Calculated properties

CoSi [F-43m] by SevenNet-l3i5 (machine-learned potential) => energy difference ΔE with respect to the P213 phase 962.4 meV atom⁻¹
cubic iron monosilicide [No. 225] by DFT (r2SCAN) (remark: not the ground state; doubtful: it includes the strain energy of another functional's geometry) => energy difference ΔE with respect to the P213 phase 759.9 meV atom⁻¹
tetragonal silica [No. 141] by revPBE => energy difference ΔE with respect to the P213 phase 314.2 meV atom⁻¹
orthorhombic nickel monosilicide [No. 62] by DFT-LDA (remark: doubtful: it includes the strain energy of another functional's geometry) => energy difference ΔE with respect to the P213 phase -106.5 meV atom⁻¹